DFT results

Compound, Space group, Theory, Remark, Highest zone-center phonon [cm⁻¹]
magnesium cadmium zinc oxide (Mg5CdZn2O8), #123, MACE-MPA-0 (machine-learned potential), without LO-TO splitting, 567